Computed values

Q: What does MACE-MPA-0 (machine-learned potential) give for a neutral V_O center (site 5 of 8) in Zn7CdO8 (P3m1) (64-atom host supercell, chemical potentials taken from the elemental phases)?
A: The energy of formation is 4.3 eV.

Task: estimate the PBEsol+SOC result for a (010)-oriented surface of triiron boride (Pnma) (6.5 Å thick).
Answer: near-Fermi-level density of states (DOS, window half-width ≈ 0.2 eV) 0.850 states/eV per atom, largest atomic spin magnetic moment 2.533 μ_B and max. abs. orbital moment on a single atom 0.064 μ_B

Task: estimate the SOGGA result for a neutral Na-on-Y antisite (site 2 of 2) in NaYO2 (C2/c) (32-atom cell).
Answer: calculated largest eigenvalue gap in the neighborhood of the Fermi level 4.220 eV and calculated energy gap between occupied and unoccupied states 0.000 eV

Q: What does r²SCAN give for a neutral V_K center in AuKRbSb (Ama2) (supercell size: 32 atoms)?
A: The mean outward relaxation of the nearest neighbours around the defect is -0.032 Å and the largest displacement magnitude among host-lattice atoms is 0.703 Å.